Calculated properties

scalar-relativistic r2SCAN gives an isolated system of one neutral boron atom and one neutral phosphorus atom (most stable electronic state found within the spin-unrestricted approach) a ⟨S^2⟩ at 0.7 Å separation of 0.00, a ⟨S^2⟩ at 0.8 Å separation of 0.00, a ⟨S^2⟩ at 0.9 Å separation of 0.00, a ⟨S^2⟩ at 1 Å separation of 0.00, a ⟨S^2⟩ at 1.1 Å separation of 0.00 and a ⟨S^2⟩ at 1.2 Å separation of 0.00.

PBEsol at r2SCAN's lattice predicts that an interstitial H atom neighboring an interstitial H atom in monoclinic HfO2 (P2_1/c) (charge 0, C1 symmetry, local vibrational mode: the 2nd highest of 4, a rattling of H2 mixed with its rotation, which is far from harmonic) has a vibrational frequency in the harmonic approximation of 1212 1/cm.

r2SCAN-D4/SMD//B3LYP-D4 gives the aqueous cleavage of the Si-O bond of Si(OH)3-OGa(OH)2(H2O) (a cluster model of a silicate of Ga) by water (helped by H3PO4) (3 further explicit waters, etchant at 1 mol/L, an alternative to the lowest path found, associative path) (remark: this method missed its lab check; the metal has fewer neighbors than in many solids, so may react far more easily than its film; the metal may hold too few waters; forms with a further bridge, which can be much lower, were left out) a maximum Gibbs energy rise from the reactants or any minimum to a later transition state at 25 °C of 77.6 kJ/mol.

DFT (PBEsol) gives polar orthorhombic (Pca21) ZrO2 with N on 3.12% of the anion sites and H on 3.12% of the anion sites (zero stress, Zr32O60N2H2 supercell, single domain, axis 1 ∥ long axis, axis 3 ∥ P (fluorite reference)) (remark: not checked against measurements) a C11 of 367 GPa, a C22 of 371 GPa, a C33 of 373 GPa, a C23 of 130 GPa, a C13 of 115 GPa and a C12 of 145 GPa.